Computed values

compound & space group & case & functional & remark & result \\
\hline
Hf3TiSe6Te2 & P2/m & - & r2SCAN+D3(BJ) & - & length of lattice vector a 6.507 Å; cell length b 3.739 Å; c-axis length 12.72 Å \\
AcFBrI & - & point defect Cl_F in a sheet, 1 out of 9 & SevenNet-0 (machine-learned potential) & - & substitutional energy 2.8 eV \\
SrZnGa & P63/mmc & (11-20) surface, 9.1 Å film & mBEEF & - & E_vac − E_F 3.5 eV \\
tetragonal CrPd₄Au₄ & I4/mmm & point defect Bᵢ⁰, 27-atom cell, μ_i = μ_i(pure element) & DFT-PBEsol & not the ground state; doubtful & defect formation enthalpy ΔH_f -0.3 eV \\
orthorhombic Ta₃Nb₂Fe & Cmmm & (100) face, film thickness 9.0 Å & HSEsol & - & electronic density of states near the Fermi level (within about 0.2 eV) 0.758 states/eV per atom; spin polarization P close to the Fermi level 8.33 %; highest spin magnetic moment among all atomic sites 2.987 μ_B \\
monoclinic lithium cuprate & C2/m & point defect Cd_Li, 1 out of 12 & DFT-r2SCAN & - & theoretical energy gap between occupied and unoccupied states 0.000 eV \\
rhombohedral SnSi₆C₇ & R3 & point defect N_C (next to 3 Si), N doping level: 14.3% & DFT-r2SCAN & - & length of lattice vector a 8.260 Å; c-axis length 7.703 Å; average distance from the impurity site to the 3 nearest atoms 1.858 Å; ΔV/V (per-atom volumes) -1.593 % \\
tetragonal Zr₂Pd₉Al & P4/mmm & - & DFT-HSE06 & - & electronic density of states near the Fermi level (within about 0.4 eV) 0.170 states/eV per atom \\
Sr2AuIn6 & P-3 & - & DFT-HSE06 & - & electronic density of states near the Fermi level (within about 0.4 eV) 0.409 states/eV per atom \\
rhombohedral Cu₃Co & R3̄m & - & DFT-r2SCAN & - & average volume per atom 12 Å3/atom \\
monoclinic Li₃BiO₄ & P2/c & point defect v_Li⁰ (site 2 of 3), 32-atom cell, μ_i = μ_i(pure element) & MACE-MPA-0 (machine-learned potential) & - & defect formation enthalpy ΔH_f 4.0 eV \\
hexagonal ScV₂B₆ & P6/mmm & (101̄0) face, film thickness 4.5 Å & DFT-PBEsol & - & surface energy 4.4 J/m² \\
cubic TaCr₂ & Fd3̄m & point defect Fe_Ta, 1 out of 8 & r2SCAN+rVV10 & - & electronic density of states near the Fermi level (within about 0.4 eV) 0.802 states/eV per atom; spin polarization P close to the Fermi level -0.06 %; net spin magnetic moment per cell 5.259 μ_B; highest spin magnetic moment among all atomic sites 3.205 μ_B \\
hexagonal HfCu₂Al & P6₃/mmc & point defect Cuᵢ⁰, 32-atom cell, μ_i = μ_i(pure element) & DFT-HSE06 & doubtful: it includes the strain energy of another functional's geometry & defect formation enthalpy ΔH_f 0.4 eV \\
VPtSe₄ & - & point defect P_Se (site 3 of 4) in a sheet, P doping level: 12.5% & LDA+U & - & net spin magnetic moment per cell 1 μ_B; highest spin magnetic moment among all atomic sites 0.844 μ_B \\
HgGeSb2 & I-42d & (110) surface, 11.2 Å film & DFT (LDA) & doubtful: it includes the strain energy of another functional's geometry & surface energy 0.6 J/m² \\
rhombohedral BaIr₂PdGa₄ & R3̄m & point defect v_Pd⁰, 32-atom cell, μ_i = μ_i(pure element) & DFT (LDA) & doubtful: it includes the strain energy of another functional's geometry & defect formation enthalpy ΔH_f 1.3 eV \\
Ba2YMoO6 & Fm-3m & (110) surface, 8.8 Å film & DFT (LDA) & - & electronic density of states near the Fermi level (within about 0.2 eV) 0.419 states/eV per atom \\
trigonal GaSiO₃ & P3̄1m & (112̄0) face, film thickness 7.0 Å & DFT-r2SCAN & - & theoretical lowest direct band-gap energy E_dir 3.825 eV \\
monoclinic Ge₃As₂P & C2/m & two-dimensional (2D) nanosheet, number of layers: 1 & MACE-MPA-0+D3(BJ) (machine-learned potential) & - & ΔH_f 0.1 eV/atom \\
monoclinic AlInBr₆ & C2 & - & PET-OMat-S+D3(BJ) (machine-learned potential) & - & average volume per atom 29 Å3/atom \\
Ti3VFe4 & P4/mmm & - & DFT-PBEsol & - & electronic density of states near the Fermi level (within about 0.4 eV) 0.838 states/eV per atom; spin polarization P close to the Fermi level 22.30 %; highest spin magnetic moment among all atomic sites 0.452 μ_B \\
monoclinic Ta₁₆Ru₂C₉ & C2/m & intermediate defect pair & r2SCAN+SOC & doubtful: it includes the strain energy of another functional's geometry & pair binding energy (negative = bound) -0.244 eV \\
orthorhombic GaAl₃P₄ & Pmm2 & point defect v_Ga⁰, -0.75% biaxial strain in the (100) plane (cubic {110}), 32-atom supercell & EV93 & doubtful: the moment doesn't fit the electron count, so bands are partly filled on this k-mesh & net spin magnetic moment per cell 1.894 μ_B; highest spin magnetic moment among all atomic sites 0.190 μ_B \\
kesterite Cu2ZnGeS4 & I-4 & Rh substituting for Cu (site 1 of 2), 1 in 10 & DFT-PBEsol & - & net spin magnetic moment per cell 2 μ_B; highest spin magnetic moment among all atomic sites 0.867 μ_B \\
Gd2Au2Sn & P4/mbm & - & DFT-HSE06 & - & net magnetic moment μ 2.9 μB per atom \\
tetragonal CaPtPdGa₂ & P4/nmm & (100) face, film thickness 8.2 Å & DFT-r2SCAN & - & E_vac − E_F 3.8 eV \\
rhombohedral ScIr₂Ga₄ & R3̄m & point defect Sn_Ga (10-fold site), 1 out of 16 & mBEEF & doubtful: it includes the strain energy of another functional's geometry & substitutional energy 0.6 eV \\
Cd4HgS2Se3 & Cm & neutral Se vacancy (next to 4 Cd), 30-atom cell & PBEsol0 & - & theoretical largest spacing between adjacent energy levels near the Fermi level 1.754 eV; theoretical energy gap between occupied and unoccupied states 1.754 eV \\
trigonal Ni₂AgCuAl₆ & P3m1 & (112̄0) face, film thickness 8.2 Å & mBEEF & - & electronic density of states near the Fermi level (within about 0.2 eV) 0.307 states/eV per atom \\
tetragonal InGa₂AlSb₄ & P4̄m2 & point defect In_Al⁰, supercell of 32 atoms & DFT-r2SCAN & - & average outward displacement of the defect's nearest neighbors 0.114 Å; maximum displacement of a host atom from its unrelaxed position 0.115 Å \\
monoclinic K₂Sc₂TeSeS₂ & Cm & - & DFT-r2SCAN & - & average volume per atom 26 Å3/atom \\